Calculated properties

| formula | space group | functional | interband ε_2 averaged over 800–2500 nm |
|---|---|---|---|
| EuAuSb | P63/mmc, No. 194 | r2SCAN+rVV10 | 14 |
| MgPd2As | Pnma, No. 62 | DFT-r2SCAN | 29 |
| W4Mo4Cr | Fmmm, No. 69 | DFT-r2SCAN | 26 |
| Ca2Pd | P-62m, No. 189 | DFT-r2SCAN | 38 |